Simulation summary

## Ti2NbS6 (titanium niobium sulfide) (space group C2/m, #12)
r²SCAN+rVV10 results
E_exfol: 19.7 meV Å⁻²
per-atom exfoliation energy: 66 meV/atom
exfoliation energy for a more favorable stacking order: 22.5 meV Å⁻²
single-layer electronic density of states at the Fermi energy: 0.34 per eV per atom
work function of the layer: 5.66 eV

## LiPu3Br8 (space group R-3m)
r²SCAN+rVV10 results
E_exfol: 11.4 meV Å⁻²
per-atom exfoliation energy: 60 meV/atom
single-layer electronic density of states at the Fermi energy: 0.43 per eV per atom
work function of the layer: 3.97 eV

## SnSiTe3 (space group P-31m, #162)
r²SCAN+rVV10 results
E_exfol: 19.1 meV Å⁻²
per-atom exfoliation energy: 83 meV/atom
exfoliation energy for a more favorable stacking order: 19.7 meV Å⁻²
single-layer electronic density of states at the Fermi energy: 0.44 per eV per atom
work function of the layer: 4.95 eV

## AlGeSe (space group R-3m)
r²SCAN+rVV10 results
E_exfol: 14.9 meV Å⁻²
per-atom exfoliation energy: 32 meV/atom
ionisation energy I of the free-standing layer: 4.55 eV
E_vac − E_CBM (monolayer): 3.28 eV

## Sn3Ge2Te6 (space group R-3m, #166)
r²SCAN+rVV10 results
E_exfol: 23.6 meV Å⁻²
per-atom exfoliation energy: 33 meV/atom
single-layer electronic density of states at the Fermi energy: 0.51 per eV per atom
work function of the layer: 5.14 eV
single-layer thickness (outermost atoms, center to center): 18.44 Å

## intermetallic SrCaRu (space group C2/m, #12)
r²SCAN+rVV10 results
E_exfol: 53.8 meV Å⁻²
per-atom exfoliation energy: 234 meV/atom
single-layer electronic density of states at the Fermi energy: 0.88 per eV per atom
work function of the layer: 2.92 eV
monolayer total magnetic moment: 0.17 μB per formula unit

## Bi3TeCl7 (space group P3m1, #156)
r²SCAN+rVV10 results
E_exfol: 9.6 meV Å⁻²
per-atom exfoliation energy: 50 meV/atom
exfoliation energy for a more favorable stacking order: 10.7 meV Å⁻²

## SrPb2As2 (space group R-3m)
r²SCAN+rVV10 results
E_exfol: 28.0 meV Å⁻²
per-atom exfoliation energy: 89 meV/atom
ionisation energy I of the free-standing layer: 3.95 eV
E_vac − E_CBM (monolayer): 2.88 eV